- pyrite-type MnTe₂: DFT (LDA) calculated band-gap energy 0.00 eV